formula	space group	theory	result
SrScPt2Ga4	Amm2	PET-OMat-S (machine-learned potential)	GH 32.01 GPa; E_VRH 84.51 GPa; Poisson's ratio (Voigt–Reuss–Hill average) 0.320; polycrystalline longitudinal elastic wave velocity vl 3.730 km s⁻¹; S-wave velocity of the polycrystalline material 1.918 km s⁻¹; Debye temperature (elastic) 239.1 K
W₄Se₅Te₃	P3m1	rVV10	GH 32.08 GPa; E_VRH 78.53 GPa; elastic modulus C11 155.1 GPa; elastic modulus C12 31.90 GPa; elastic modulus C13 14.13 GPa
Mo₂TiNb₂	I4/mmm	PET-OMat-S (machine-learned potential)	GH 37.72 GPa; E_VRH 105.7 GPa; elastic modulus C11 272.4 GPa; elastic modulus C12 142.8 GPa; elastic modulus C13 136.5 GPa; elastic modulus C33 231.1 GPa
CsIF₆	R-3	PET-MAD-S 1.6 (machine-learned potential)	GH 8.67 GPa; E_VRH 21.51 GPa; elastic modulus C11 32.74 GPa; elastic modulus C12 8.29 GPa; elastic modulus C13 2.61 GPa; elastic modulus C33 32.07 GPa
InAlCdSeTe₃	P1	PET-OMat-S+D3(BJ) (machine-learned potential)	GH 17.22 GPa; E_VRH 43.17 GPa; maximum phonon frequency at Γ (simulation cell) 341.5 cm^-1; energy of mixing ΔE_mix (reference states: CdAl₂SeTe₃ and CdIn₂SeTe₃, both in space group P1) -4.435 meV per atom; Poisson's ratio (Voigt–Reuss–Hill average) 0.254; polycrystalline longitudinal elastic wave velocity vl 3.107 km s⁻¹
Ga₃BN₂P₂	P-4m2	DFT (PBEsol)	GH 92.46 GPa; E_VRH 228.9 GPa; elastic modulus C11 289.2 GPa; elastic modulus C12 44.80 GPa; elastic modulus C13 103.8 GPa
WMoPt4	P4/mmm	EAM (force field)	GH 38.31 GPa; E_VRH 108.0 GPa; elastic modulus C11 261.7 GPa; elastic modulus C12 144.5 GPa; elastic modulus C13 186.7 GPa; elastic modulus C33 218.1 GPa
GaRhRuSc	F-43m	PET-OMat-S (machine-learned potential)	GH 68.55 GPa; E_VRH 180.1 GPa; elastic modulus C11 249.7 GPa; elastic modulus C12 117.1 GPa; elastic modulus C44 70.09 GPa; Poisson's ratio (Voigt–Reuss–Hill average) 0.314
CsRb2WO3F3	R3	PET-OMat-S (machine-learned potential)	GH 13.38 GPa; E_VRH 34.90 GPa; elastic modulus C11 48.08 GPa; elastic modulus C12 22.31 GPa; elastic modulus C13 20.78 GPa; elastic modulus C33 44.02 GPa
In₃BP₄	Amm2	PET-MAD-S 1.6 (machine-learned potential)	GH 34.67 GPa; E_VRH 90.26 GPa; Poisson's ratio (Voigt–Reuss–Hill average) 0.302; hardness (Vickers, empirical estimate) 5.235 GPa; polycrystalline longitudinal elastic wave velocity vl 5.172 km s⁻¹; S-wave velocity of the polycrystalline material 2.755 km s⁻¹
Sc₃AlO₆	R3	DFT (PBEsol)	GH 92.22 GPa; E_VRH 238.7 GPa; elastic modulus C11 347.8 GPa; elastic modulus C12 166.0 GPa; elastic modulus C13 118.2 GPa
AlCuNiPd	I-4m2	MACE-MPA-0 (machine-learned potential)	GH 45.55 GPa; E_VRH 124.4 GPa; elastic modulus C11 203.1 GPa; elastic modulus C12 105.2 GPa; elastic modulus C13 150.1 GPa; elastic modulus C33 174.3 GPa
Rh₂RuSc₃	P-3m1	PET-OMAD-S (machine-learned potential)	GH 64.74 GPa; E_VRH 168.4 GPa; maximum phonon frequency at Γ (simulation cell) 256.3 cm^-1; energy of mixing ΔE_mix (reference states: ScRh and ScRu, both in space group Pm-3m) -34.26 meV per atom; Poisson's ratio (Voigt–Reuss–Hill average) 0.301; polycrystalline longitudinal elastic wave velocity vl 5.454 km s⁻¹
Na2LiAs	P63/mmc	PET-MAD-S 1.6+D3(BJ) (machine-learned potential)	GH 23.93 GPa; E_VRH 55.79 GPa; elastic modulus C11 68.40 GPa; elastic modulus C12 12.65 GPa; elastic modulus C13 8.01 GPa; elastic modulus C33 57.82 GPa
AlGaB₂As₄	Amm2	SevenNet-l3i5 (machine-learned potential)	GH 35.68 GPa; E_VRH 88.89 GPa; Poisson's ratio (Voigt–Reuss–Hill average) 0.246; hardness (Vickers, empirical estimate) 5.388 GPa; polycrystalline longitudinal elastic wave velocity vl 4.673 km s⁻¹; S-wave velocity of the polycrystalline material 2.714 km s⁻¹
GaIn₃S₂Se₄	P1	SevenNet-0+D3(BJ) (machine-learned potential)	GH 12.22 GPa; E_VRH 32.35 GPa; maximum phonon frequency at Γ (simulation cell) 349.5 cm^-1; energy of mixing ΔE_mix (reference states: Ga₂SSe₂ and In₂SSe₂, both in space group Imm2) 3.644 meV per atom; Poisson's ratio (Voigt–Reuss–Hill average) 0.324; polycrystalline longitudinal elastic wave velocity vl 3.061 km s⁻¹
GaAs₂	Pa-3	DFT (PBEsol)	GH 28.44 GPa; E_VRH 75.32 GPa; elastic modulus C11 119.9 GPa; elastic modulus C12 47.02 GPa; elastic modulus C44 24.09 GPa; Poisson's ratio (Voigt–Reuss–Hill average) 0.324
In₄BPSb₄	R3m	PET-OMAD-S (machine-learned potential)	GH 20.88 GPa; E_VRH 54.96 GPa; elastic modulus C11 74.12 GPa; elastic modulus C12 32.52 GPa; elastic modulus C13 33.63 GPa; elastic modulus C33 106.2 GPa
TiNbSi2As2	P4mm	SevenNet-0 (machine-learned potential)	GH 41.92 GPa; E_VRH 113.9 GPa; elastic modulus C11 198.0 GPa; elastic modulus C12 130.9 GPa; elastic modulus C13 86.19 GPa; elastic modulus C33 211.0 GPa
Sn₄HfS₃Se₇	P3m1	PET-OMat-S+D3(BJ) (machine-learned potential)	GH 19.98 GPa; E_VRH 50.21 GPa; elastic modulus C11 110.3 GPa; elastic modulus C12 31.58 GPa; elastic modulus C13 15.70 GPa; elastic modulus C33 29.85 GPa
Al₃TlP₄	P3m1	PET-OMat-S (machine-learned potential)	GH 39.62 GPa; E_VRH 100.5 GPa; elastic modulus C11 127.2 GPa; elastic modulus C12 50.67 GPa; elastic modulus C13 36.93 GPa; elastic modulus C33 148.5 GPa
SnGeBi₂S₅	R3m	rVV10	GH 14.36 GPa; E_VRH 37.93 GPa; elastic modulus C11 69.49 GPa; elastic modulus C12 31.83 GPa; elastic modulus C13 23.53 GPa; elastic modulus C33 38.62 GPa
Ga₂Al₂PAs₂Sb	P1	SevenNet-0+D3(BJ) (machine-learned potential)	GH 26.27 GPa; E_VRH 69.92 GPa; maximum phonon frequency at Γ (simulation cell) 387.0 cm^-1; energy of mixing ΔE_mix (reference states: Ga₄PAs₂Sb and Al₄PAs₂Sb, both in space group I-4) -8.700 meV per atom; Poisson's ratio (Voigt–Reuss–Hill average) 0.331; hardness (Vickers, empirical estimate) 3.967 GPa
InAlPSb	Cm	SevenNet-l3i5 (machine-learned potential)	GH 24.98 GPa; E_VRH 65.00 GPa; maximum phonon frequency at Γ (simulation cell) 383.0 cm^-1; energy of mixing ΔE_mix (reference states: Al₂PSb and In₂PSb, both in space group Cm) -19.81 meV per atom; Poisson's ratio (Voigt–Reuss–Hill average) 0.301; hardness (Vickers, empirical estimate) 3.772 GPa